DFT results

Task: estimate the HSE result for the Ni13V2 (010) surface in P-1 (thickness t = 11.4 Å) (remark: doubtful: it includes the strain energy of another functional's geometry).
Answer: surface energy 2.82 J/m²

Task: estimate the r²SCAN result for the (001) surface of KZrF5 in Immm (9.1 Å film).
Answer: surface energy 0.17 J/m²

Q: What does r²SCAN+SOC give for the AuMg2Y (010) surface in Cmcm (thickness t = 15.2 Å) (remark: doubtful: it includes the strain energy of another functional's geometry)?
A: The surface energy is 1.04 J/m².

Q: What does r²SCAN give for the RuTaTiW (110) surface in P4mm (thickness t = 17.7 Å)?
A: The surface energy is 2.99 J/m².

Task: estimate the vdW-DF-C09 result for the (100) surface of YRuO3 in Pnma (5.8 Å film) (remark: doubtful: it includes the strain energy of another functional's geometry).
Answer: surface energy 1.92 J/m²

Task: estimate the optB88-vdW result for the (11-20) surface of PtAuAg2 in R-3m (5.6 Å film) (remark: doubtful: it includes the strain energy of another functional's geometry).
Answer: surface energy 1.58 J/m²

Task: estimate the GGA-PBEsol result for the Bi4Ti (101) surface in P4/mcc (thickness t = 8.9 Å).
Answer: surface energy 0.59 J/m²

Q: What does HSE give for the tetragonal BH4K (001) surface (thickness t = 6.5 Å)?
A: The surface energy is 0.11 J/m².

Task: estimate the PET-OMAD-S (machine-learned potential) result for the Ag8Pt (001) surface in I4/mmm (thickness t = 4.0 Å).
Answer: surface energy 1.26 J/m²

Q: What does CHGNet 0.3.0 (machine-learned potential) give for the (110) surface of CrGeO4 in I41md (4.4 Å film)?
A: The surface energy is 0.70 J/m².

Q: What does GGA-PBEsol give for the N4TiZr3 (100) surface in I4/mmm (thickness t = 11.2 Å)?
A: The surface energy is 1.54 J/m².

Q: What does r²SCAN give for the GaLa2Ni2 (100) surface in P4/mbm (thickness t = 3.6 Å)?
A: The surface energy is 1.03 J/m².

Q: What does HSE give for the (010) surface of Mg2CuNiGe2 in Ibam (18.5 Å film) (remark: doubtful: it includes the strain energy of another functional's geometry)?
A: The surface energy is 0.91 J/m².

Task: estimate the PET-OMat-S (machine-learned potential) result for the Ag4Ba3Sn2 (110) surface in C2/m (thickness t = 8.9 Å).
Answer: surface energy 0.59 J/m²

Q: What does GGA-PBEsol give for the (11-20) surface of Sc2HfIr2 in P-3m1 (8.9 Å film)?
A: The surface energy is 1.82 J/m².

Q: What does r²SCAN+SOC give for the CaLa2Mg (110) surface in P4mm (thickness t = 13.0 Å) (remark: doubtful: it includes the strain energy of another functional's geometry)?
A: The surface energy is 0.67 J/m².

Task: estimate the HSE result for the GeNiZr half-Heusler (110) surface (thickness t = 10.3 Å) (remark: doubtful: it includes the strain energy of another functional's geometry).
Answer: surface energy 2.32 J/m²

Task: estimate the PET-OMat-S (machine-learned potential) result for the Br6GeTlY (11-20) surface in P312 (thickness t = 7.2 Å).
Answer: surface energy 0.11 J/m²

Q: What does r²SCAN give for the tetragonal Al3CePd (100) surface (thickness t = 6.4 Å)?
A: The surface energy is 1.49 J/m².

Task: estimate the HSE result for the CLa6O5 (010) surface in C2/m (thickness t = 10.9 Å) (remark: doubtful: it includes the strain energy of another functional's geometry).
Answer: surface energy 1.04 J/m²

Task: estimate the HSE result for the (001) surface of SrAg2GeS4 in I222 (7.6 Å film).
Answer: surface energy 0.28 J/m²

Task: estimate the GGA-PBEsol result for the Ga3RhSn2Y3 (10-10) surface in P-62m (thickness t = 18.6 Å).
Answer: surface energy 0.98 J/m²

Q: What does HSE give for the AsAu2PSr2 (11-20) surface in P-6m2 (thickness t = 8.8 Å) (remark: doubtful: it includes the strain energy of another functional's geometry)?
A: The surface energy is 0.74 J/m².

Q: What does HSE give for the LaPPd2Sb (100) surface in P4/nmm (thickness t = 4.5 Å) (remark: doubtful: it includes the strain energy of another functional's geometry)?
A: The surface energy is 0.87 J/m².

Task: estimate the LDA result for the Br2INa (11-20) surface in P63/mmc (thickness t = 4.6 Å) (remark: doubtful: it includes the strain energy of another functional's geometry).
Answer: surface energy 0.16 J/m²

Task: estimate the optPBE-vdW result for the Mg2S4SeZn3 (100) surface in I-4m2 (thickness t = 7.8 Å) (remark: doubtful: it includes the strain energy of another functional's geometry).
Answer: surface energy 0.59 J/m²

Task: estimate the GGA-PBEsol result for the (001) surface of Pb2SO4F2 in C2/c (16.4 Å film).
Answer: surface energy 0.29 J/m²

Q: What does GGA-PBEsol give for the Cs3NaTe4 (010) surface in Immm (thickness t = 6.5 Å)?
A: The surface energy is 0.21 J/m².

Q: What does HSE12s give for the HgSTe3Zn3 (11-20) surface in P3m1 (thickness t = 8.5 Å) (remark: doubtful: it includes the strain energy of another functional's geometry)?
A: The surface energy is 0.10 J/m².

Q: What does MACE-MPA-0 (machine-learned potential) give for the (11-20) surface of NiCo2Ge2 in P-6m2 (7.7 Å film) (remark: not the ground state)?
A: The surface energy is 1.38 J/m².

Q: What does GGA-PBEsol give for the CuFeSb (11-20) surface in R3m (thickness t = 6.1 Å) (remark: doubtful: the cells may differ in a second way, such as a distortion that only some of them made, so their differences needn't come from the stated change)?
A: The surface energy is 1.03 J/m².

Task: estimate the r²SCAN result for the Au2MgSrZn2 (11-20) surface in P-3m1 (thickness t = 4.5 Å).
Answer: surface energy 0.94 J/m²